Within GGA-PBEsol, a 2D sheet of ordered Mg0.5Cd0.5Cl2 is found to have a VBM depth below vacuum of 7.92 eV.
Within GGA-PBEsol, ZrPtSi2(010) surface (Pmc2_1) (6.9 Å thin film) is found to have a surface energy γ of 2.50 J/m2.
Within PET-MAD-S 1.6+D3(BJ) (machine-learned potential), Al3InP2AsSb (Pmm2) is found to have a cell volume per atom of 24.1 Å3/atom.
Within r²SCAN, ordered In0.5Ga0.25Al0.25Sb0.5As0.5 (Pmm2) is found to have a cell volume per atom of 28.7 Å3/atom.
Within r2SCAN+D3(BJ), a sheet of HfPt2S6 (P-31m) (2 layers) is found to have a harmonic average of the effective mass of holes over crystal directions of 1.001 mₑ.
θ-Al2O3(100) surface (17.4 Å thin film) was studied in HSE06@PBE, where its VBM depth below vacuum equals 8.15 eV.
A substitutional P impurity at the Se site (next to 1 Sn and 2 Ti) in TiSnSe4 (P2/m) (sublattice concentration 1/16) was studied in r2SCAN+D3(BJ), where its density of electronic states g(E) within roughly 0.4 eV on either side of the Fermi level equals 0.219 states/eV per atom.
Within LAK, a substitutional B impurity at the Si site (site 2 of 2) in GeSi2N4 (Cc) (sublattice concentration 1/8) is found to have a net spin magnetization integrated over the cell of 1 μ_B and a largest local magnetic moment (spin contribution) of 0.108 μ_B.
Within RPBE+D3, wurtzite GaSb is found to have a calculated HOMO-LUMO gap of 0.000 eV.
A neutral Te vacancy in CdHgSTe (P3m1) (36-atom cell, from the pure elements) was studied in GGA-PBEsol (remark: doubtful), where its formation energy equals 1.63 eV.
galena (PbS) was studied in HSE, where its calculated minimum direct energy gap equals 0.925 eV. Measurements on it find a smallest direct gap of 0.41 eV (rocksalt, 300 K, direct).
A substitutional Bi impurity at the Sn site (site 2 of 2) in ordered Mg0.5Zn0.5SnO3 (R3) (sublattice concentration 1/8) was studied in GGA-PBEsol, where its lattice constant a equals 5.327 Å, its cell length c equals 14.12 Å, its average distance from the dopant site to its 6 nearest neighbors equals 2.243 Å and its relative change in volume per atom equals 1.468 %.
B1 CdO(110) surface (8.3 Å thin film) was studied in GGA-PBEsol, where its mean NN distance equals 2.276 Å, its vertical distance between the film's topmost and bottommost nuclei equals 6.462 Å and its separation of the closest pair of atoms equals 2.247 Å.
CaHF(110) surface (F-43m) (11.6 Å thin film) was studied in GGA-PBEsol, where its calculated bandgap equals 3.98 eV.
A neutral N vacancy (site 4 of 7) in In5GaAlN7 (R3m) (42-atom cell, from the pure elements) was studied in GGA-PBE, where its formation energy equals 1.33 eV.
A 2D sheet of ordered InTe0.5S0.5 was studied in HSE06@PBE, where its calculated bandgap equals 2.29 eV.
luzonite Al0.25Ga0.75As (P-43m) was studied in GW (G₀W₀@PBE), where its calculated bandgap equals 1.60 eV. Experimentally, Al0.25Ga0.75As (alloy, F-43m) has a band gap of 1.81 eV (film, 300 K, direct, reflectivity).
Within GGA-PBE, a substitutional Bi impurity at the Ta site in a sheet of TaS2 (sublattice concentration 1/12) (remark: doubtful: it includes the strain energy of another functional's geometry) is found to have a substitution energy E_sub of 3.56 eV.
A neutral Cu-on-Al antisite defect in AlCu (P4/mmm) (supercell of 32 atoms) was studied in GGA-PBEsol, where its density of electronic states g(E) within roughly 0.4 eV on either side of the Fermi level equals 0.271 states/eV per atom.
TiW4Ru5 (P4/mmm) was studied in r²SCAN, where its lattice constant a equals 2.869 Å and its cell length c equals 17.89 Å.
Within PET-MAD-S 1.6 (machine-learned potential), the (11-20) surface of Ti2C (R-3m) (7.7 Å film) is found to have a surface energy γ of 3.16 J/m2.
Zr2CS MAX phase(11-20) surface (6.8 Å thin film) was studied in r2SCAN+rVV10 (remark: doubtful: it includes the strain energy of another functional's geometry), where its surface energy γ equals 2.58 J/m2.
Within PBE+D3(BJ), the (110) facet of stishovite (SiO2) (11.8 Å thin film) is found to have a VBM depth below vacuum of 7.80 eV. Experimentally, SiO2 (amorphous) has an ionisation energy of 9.4 eV.
ordered Hf0.5Zr0.5PtGe (P-4m2) was studied in GGA-PBEsol, where its energy relative to the composition-weighted average of ZrPtGe and HfPtGe in their F-43m forms equals -0.372 meV atom⁻¹.